First-principles data

Task: estimate the PBEsol result for cation-codoped polar orthorhombic Hf₀.₅Zr₀.₅O₂ containing Ga (3.12% of cation sites) and Ta (3.12% of cation sites) (relaxed lattice parameters and positions (zero stress), one Hf₁₅Zr₁₅GaTaO₆₄ SQS, no configurational averaging) (remark: not checked against measurements).
Answer: a 5.242 angstrom, b 5.022 angstrom and lattice constant c 5.048 angstrom

Q: What does transition-state theory on optB88-vdW//r2SCAN+rVV10 give for the reaction Mo(CO)6 → Mo(CO)5* + CO at a full inhibitor layer of hexanethiol (bound by HexSH + OH* → C6H13S* + H2O; 4.5 per nm²) on a-Al₂O₃ (7.2 OH/nm²) (10 Pa gas pressure, 1.11 nm² cell) (remark: not checked against measurements; from a constrained structure, not a true saddle; one patch of a glass that a learned potential made; the slab has a lower form; with estimated vibrations)?
A: The log10 of the forward rate constant from the adsorbed state (s⁻¹) at 250 °C is -37.3.

Q: What does HSE06 on r2SCAN geometries give for an In atom (bonded to 4 O; 3.88 Å from the defect) at interstitial H (charge -1; as a hydroxyl; nearest metals Zn at 2.6 Å, In at 2.8 Å, In at 2.8 Å, Zn at 2.9 Å and Zn at 3.1 Å) in amorphous InGaZnO₄ with a low mass density of 4.75 g cm⁻³ (remark: such values missed their lab check, which had only other elements; a learned potential made the glass; it may ionize in a larger cell; metals trap two of the electrons, and in HSE06 such forms are almost never as stable as charge +1)?
A: The ¹¹⁵In quadrupole coupling C_Q (eQV_zz/h) is -292 MHz.

Task: estimate the LC-ωPBE-D3(BJ)/SMD//B3LYP-D4 result for the H₃O⁺-promoted hydrolysis of the Si–N bond of the Si3N4 model cluster Si(NH₂)₂(OH)-NHSiH₃ in water (3 added explicit waters, c(etchant) = 1 mol/L, associative path instead of the lowest path located) (remark: this method missed its lab check; ωB97M-V's Si-N barriers are far below those from measured etch rates).
Answer: ΔG‡(25 °C, largest rise from reactants or any earlier minimum) 71.3 kJ/mol

Q: What does transition-state theory on HSE06-D3(BJ)//r2SCAN+rVV10 give for the etch step (*O)SiCl3 + HCl(g) + H2O(g) → *OH + H2O(g) + SiCl4(g) (HCl breaking the last Si-O back bond, with H2O as the proton's relay; once the site has reacted with 1 HCl) on α-quartz SiO2(0001) with 9.7 geminal silanols per nm² (1.44 nm² cell) (remark: r2SCAN+rVV10 missed its lab check on barriers; a lower adsorbed state, with the proton already passed, may exist)?
A: The log base 10 of the per-second reaction rate constant of the adsorbed species at 25 °C is -8.4, the log base 10 of the per-second reaction rate constant of the adsorbed species at 250 °C is 0.6 and the log base 10 of the per-second reaction rate constant of the adsorbed species at 600 °C is 5.4.

Q: What does binary-encounter-Bethe (BEB) theory on Hartree-Fock orbitals with an ωB97M-V threshold give for gaseous TeCl2 (name: tellurium dichloride) (remark: not checked against measurements)?
A: The peak electron-impact TICS is 11.0 Å² and the electron energy at the ionization cross section maximum is 64 eV.

Q: What does r2SCAN-D4//ωB97X-D3(BJ) give for CClBrI → CClBr + I (gas phase) (remark: not checked against measurements)?
A: The bond dissociation energy (BDE) at 0 K is 1.83 eV.

Task: estimate the r2SCAN+rVV10 result for the reaction Hf-O + NH3 → Hf-NH2 + H-O of one molecule with one Hf-O bond in HfO₂ glass (at one 1.92 Å bond picked for a low transition state and for a low product, with the attacked Hf bonded to 7 O, and the leaving O to 2 Hf at an angle of 113° to the bond, before the molecule comes) (remark: a learned potential made the glass).
Answer: attacked-Hf Bader charge 2.59 e and Bader charge of the leaving oxygen -1.23 e

Task: estimate the LDA result for Ca-Hf co-doped wurtzite AlN with 25% Ca and 25% Hf on the cation sites (relaxed lattice parameters and positions (zero stress), one Al₂₄Ca₁₂Hf₁₂N₄₈ SQS, no configurational averaging) (remark: not checked against measurements).
Answer: a 3.396 angstrom and lattice constant c 5.053 angstrom

Task: estimate the detailed balance with unit sticking on r2SCAN+rVV10//rev-vdW-DF2 result for the CO/Ni(111) adsorption system (remark: the same calculation in rev-vdW-DF2 missed its lab check on binding energies).
Answer: log10(kd/s⁻¹) for desorption at 200 °C -4.9, log10(kd/s⁻¹) for desorption at 300 °C -1.3 and log10(kd/s⁻¹) for desorption at 400 °C 1.2

Task: estimate the HSE06 on r2SCAN geometries result for a Ga atom (bonded to 4 O; 3.22 Å from the defect) at an O vacancy holding one H (charge +1; as H on metal; the missing O was bonded to 1 In and 2 Ga; nearest metals Ga at 2.1 Å, Ga at 2.5 Å, In at 3.1 Å, Ga at 3.2 Å and Ga at 3.6 Å) in amorphous InGaO_x (In/Ga = 2/1) (remark: such values missed their lab check; a learned potential made the glass; the sign means little, as η is near 1).
Answer: quadrupole interaction constant C_Q of the ⁷¹Ga nucleus 15.5 MHz

Q: What does rev-vdW-DF2//r2SCAN+rVV10 give for the reaction SiH2Cl2(g) → SiH2Cl* + Cl* (dissociative adsorption) at the two atoms of one dimer (bare Si and bare Si) on Si(001)-(2×1):H with one Ga atom immediately below the reaction site, which is itself not part of the H coverage (surface cell area 2.36 nm²) (remark: not checked against measurements)?
A: The binding energy before reaction (negative if bound) is -0.38 eV and the E_rxn (product vs. separated reactants) is -1.66 eV.